Simulation summary

Sc<sub>5</sub>InN<sub>6</sub> (Cmmm, #65) | PBE | Debye temperature Θ<sub>D</sub> from the average sound velocity 758.9 K
Hf<sub>2</sub>NbZr<sub>2</sub>N<sub>5</sub> (C2/m, #12) | SevenNet-0 (machine-learned potential) | Debye temperature Θ<sub>D</sub> from the average sound velocity 456.8 K
In<sub>2</sub>GaAs<sub>2</sub>Sb (Cm, #8) | PET-OMat-S+D3(BJ) (machine-learned potential) | Debye temperature Θ<sub>D</sub> from the average sound velocity 233.8 K
CrMoCN (P3m1, #156) | PBE (remark: doubtful) | Debye temperature Θ<sub>D</sub> from the average sound velocity 850.5 K
Mg<sub>2</sub>Hg<sub>3</sub>ZnTe<sub>6</sub> (Cm, #8) | SevenNet-l3i5 (machine-learned potential) | Debye temperature Θ<sub>D</sub> from the average sound velocity 147.9 K
Sc<sub>2</sub>Al<sub>5</sub>InO<sub>12</sub> (R3, #146) | MACE-MPA-0 (machine-learned potential) | Debye temperature Θ<sub>D</sub> from the average sound velocity 737.4 K
YScInN<sub>3</sub> (Imm2, #44) | PBEsol | Debye temperature Θ<sub>D</sub> from the average sound velocity 579.0 K
SnPbTe<sub>2</sub> (P4/mmm, #123) | r²SCAN+rVV10 | Debye temperature Θ<sub>D</sub> from the average sound velocity 205.7 K [measured: Pb0.50Sn0.50Te (alloy, NaCl structure, Fm-3m): Debye temperature = 181.7 K (from elastic constants, from room-temperature elastic constants)]
NaLiTaNbO<sub>6</sub> (R3, #146) | SevenNet-0 (machine-learned potential) | Debye temperature Θ<sub>D</sub> from the average sound velocity 432.4 K
Hf<sub>3</sub>ZrCN (Amm2, #38) | PBEsol | Debye temperature Θ<sub>D</sub> from the average sound velocity 402.1 K
HfGeSiN<sub>4</sub> (Cc, #9) | PET-OMAD-S (machine-learned potential) | Debye temperature Θ<sub>D</sub> from the average sound velocity 494.2 K
ordered K<sub>0.5</sub>Na<sub>0.5</sub>H (P4/mmm, #123) | PBE | Debye temperature Θ<sub>D</sub> from the average sound velocity 381.2 K
CoIrNi2Si4 (P21/m) | PET-OMat-S (machine-learned potential) | Debye temperature Θ<sub>D</sub> from the average sound velocity 434.7 K
SnSi<sub>2</sub>Ge<sub>3</sub> (Imm2, #44) | PET-OMAD-S (machine-learned potential) | Debye temperature Θ<sub>D</sub> from the average sound velocity 314.3 K
Ga2Te2Se (Cc) | MACE-MPA-0 (machine-learned potential) | Debye temperature Θ<sub>D</sub> from the average sound velocity 182.4 K
SnPb<sub>2</sub>GeSe<sub>4</sub> (P4/mmm, #123) | MACE-MPA-0 (machine-learned potential) | Debye temperature Θ<sub>D</sub> from the average sound velocity 198.8 K
Ru<sub>2</sub>AlGe (P4/mmm, #123) | PET-OMAD-S (machine-learned potential) | Debye temperature Θ<sub>D</sub> from the average sound velocity 454.2 K
Y<sub>4</sub>BiSb<sub>3</sub> (Pm-3m, #221) | r2SCAN | Debye temperature Θ<sub>D</sub> from the average sound velocity 263.5 K
PdAuSn<sub>8</sub> (C222, #21) | PBEsol | Debye temperature Θ<sub>D</sub> from the average sound velocity 188.3 K
RuNi<sub>2</sub>Al<sub>3</sub> (Cmmm, #65) | PBEsol | Debye temperature Θ<sub>D</sub> from the average sound velocity 491.6 K
MgZnH<sub>3</sub>F (Cm, #8) | PET-MAD-S 1.6 (machine-learned potential) | Debye temperature Θ<sub>D</sub> from the average sound velocity 480.5 K
BaSrCoNiO<sub>5</sub> (Pmmm, #47) | SevenNet-0 (machine-learned potential) | Debye temperature Θ<sub>D</sub> from the average sound velocity 364.2 K
HfZrCu (I4mm, #107) | PBEsol | Debye temperature Θ<sub>D</sub> from the average sound velocity 295.3 K
PtAu (P4/mmm, #123) | r2SCAN | Debye temperature Θ<sub>D</sub> from the average sound velocity 176.0 K